Relaxed structures from a DFT study of Hg on Ga's site in GaN (P63mc)

They can include metastable forms, forms that only their symmetry keeps from distorting, and reference structures, such as a clean host or a free molecule. Many lattices were held, and may come from another functional. Learned potentials proposed many of the starting structures, and made any amorphous part.

A supercell with the defect (77 Ga, 1 Hg and 78 N atoms, charge -1), relaxed in r2SCAN:
156
Lattice="11.1438 -2.7574 5.1846 -1.592 -8.2721 10.3692 6.3679 -5.5148 -10.3692" pbc="T T T"
N 7.961 -6.432 -8.411
Ga 6.346 -7.363 -7.801
N 6.144 -7.479 -5.919
N 9.778 -7.481 -5.917
N 12.788 -7.352 -5.82
N 4.776 -4.595 -5.823
Ga 6.342 -9.211 -5.19
Ga 4.742 -6.444 -5.189
Ga 11.179 -6.443 -5.186
Hg 7.961 -6.433 -5.148
N 15.904 -9.182 -3.255
N 6.36 -9.192 -3.231
N 9.554 -9.193 -3.228
N 12.732 -9.191 -3.233
N 4.77 -6.438 -3.229
N 11.148 -6.437 -3.226
N 3.188 -3.677 -3.232
N 6.369 -3.672 -3.229
N 7.958 -6.435 -2.929
Ga 4.773 -10.111 -2.596
Ga 7.956 -10.099 -2.596
Ga 11.142 -10.112 -2.593
Ga 14.326 -10.107 -2.59
Ga 12.739 -7.353 -2.592
Ga 15.925 -7.354 -2.593
Ga 4.784 -4.6 -2.597
Ga 6.349 -7.362 -2.55
Ga 9.569 -7.362 -2.549
Ga 7.959 -4.578 -2.549
N 6.375 -12.866 -0.642
N 4.773 -10.11 -0.643
N 7.955 -10.103 -0.641
N 11.128 -10.116 -0.639
N 14.277 -10.112 -0.64
N 3.181 -7.351 -0.638
N 6.342 -7.369 -0.592
N 9.573 -7.365 -0.591
N 12.736 -7.351 -0.636
N 4.781 -4.599 -0.641
N 7.955 -4.572 -0.591
N 11.14 -4.597 -0.634
N 3.186 -1.839 -0.641
Ga 11.145 -11.952 0.001
Ga 14.325 -11.95 -0.007
Ga 4.779 -11.947 -0.009
Ga 7.968 -11.942 -0.011
Ga 3.186 -9.188 0.001
Ga 6.362 -9.201 0.019
Ga 9.547 -9.197 0.016
Ga 12.712 -9.191 0.001
Ga 4.768 -6.434 0.017
Ga 7.955 -6.436 -0.018
Ga 11.151 -6.433 0.015
Ga 14.331 -6.436 -0.002
Ga 3.188 -3.683 -0.01
Ga 6.36 -3.668 0.017
Ga 9.551 -3.677 0.015
Ga 1.598 -0.915 0.008
N 9.568 -14.696 1.93
N 4.763 -11.94 1.931
N 7.978 -11.94 1.929
N 7.958 -6.436 1.95
N 3.183 -3.694 1.93
N 11.148 -11.948 1.954
N 14.326 -11.948 1.951
N 3.18 -9.188 1.954
N 6.368 -9.202 1.969
N 9.553 -9.194 1.965
N 12.73 -9.191 1.955
N 1.59 -6.436 1.956
N 4.772 -6.436 1.966
N 11.151 -6.428 1.965
N 6.36 -3.672 1.967
N 9.555 -3.677 1.966
Ga 9.551 -12.868 2.59
Ga 12.736 -12.868 2.593
Ga 6.37 -12.841 2.571
Ga 4.77 -10.112 2.602
Ga 7.964 -10.116 2.606
Ga 11.142 -10.112 2.599
Ga 14.324 -10.109 2.591
Ga 3.179 -7.353 2.599
Ga 6.37 -7.357 2.592
Ga 12.74 -7.355 2.591
Ga 9.551 -7.35 2.587
Ga 1.59 -4.591 2.59
Ga 4.769 -4.596 2.604
Ga 7.955 -4.599 2.588
Ga 11.148 -4.591 2.6
Ga 3.205 -1.849 2.571
Ga 6.368 -1.832 2.601
N 14.341 -15.623 4.537
N 9.557 -12.867 4.546
N 12.741 -12.865 4.547
N 6.371 -12.608 4.452
N 1.586 -10.109 4.548
N 6.379 -7.36 4.546
N 12.741 -7.356 4.538
N 9.561 -7.341 4.54
N 1.589 -4.593 4.544
N 7.964 -4.599 4.54
N 11.151 -4.59 4.548
N 4.751 -10.069 4.551
N 7.988 -10.073 4.553
N 11.149 -10.109 4.551
N 3.175 -7.343 4.551
N 4.8 -4.634 4.551
Ga 12.76 -14.704 5.19
Ga 11.145 -11.951 5.187
Ga 4.77 -11.917 5.182
Ga 7.97 -11.92 5.184
Ga 3.17 -9.176 5.189
Ga 6.373 -9.196 5.181
Ga 9.564 -9.173 5.189
Ga 12.737 -9.19 5.188
Ga 4.787 -6.451 5.185
Ga 1.585 -6.425 5.183
Ga 7.965 -6.434 5.183
Ga 11.152 -6.434 5.175
Ga 3.207 -3.698 5.182
Ga 6.371 -3.678 5.18
Ga 9.549 -3.674 5.174
N 12.739 -14.703 7.143
N 11.141 -11.951 7.141
N 7.958 -11.947 7.143
N 3.18 -9.187 7.141
N 6.369 -9.193 7.138
N 9.554 -9.191 7.14
N 1.591 -6.428 7.137
N 4.78 -6.439 7.139
N 7.962 -6.434 7.138
N 11.145 -6.45 7.114
Ga 9.544 -12.872 7.777
Ga 12.734 -12.867 7.779
Ga 1.593 -10.111 7.777
Ga 4.775 -10.109 7.774
Ga 7.962 -10.111 7.777
Ga 11.142 -10.111 7.777
Ga 0.003 -7.351 7.776
Ga 6.371 -7.355 7.778
Ga 9.555 -7.352 7.781
Ga 3.184 -7.347 7.771
N 4.775 -10.109 9.726
N 7.953 -10.12 9.732
N 11.142 -10.115 9.732
N 6.363 -7.358 9.73
N 9.527 -7.393 9.73
N 3.187 -7.349 9.719
Ga 11.14 -11.952 10.37
Ga 3.188 -9.185 10.36
Ga 6.366 -9.193 10.368
Ga 9.541 -9.208 10.371
N 11.146 -11.948 12.322
N 6.371 -9.191 12.319
N 9.552 -9.196 12.324
Ga 7.958 -10.11 12.962
